r2SCAN predicts that Br2 O4 Pb2 Sn1 Te1 (Amm2) ((100) plane strained biaxially by -1.2%) has a direction-averaged hole mass mh (harmonic mean) of 1.134 m_0, an energy difference ΔE with respect to the unstrained lattice of 1.832 meV/atom and a mean in-plane stress (negative in compression) of -1.235 GPa.

PBEsol predicts that Cl1 Cs1 Ge1 O6 (P312) (remark: doubtful) has a direction-averaged hole mass mh (harmonic mean) of 5.372 m_0.

LDA predicts that C10H4F3NO2S (P21/c) (remark: doubtful) has a direction-averaged hole mass mh (harmonic mean) of 5.461 m_0.

mTASK gives C2H6Mg (P21/c) a direction-averaged hole mass mh (harmonic mean) of 1.535 m_0.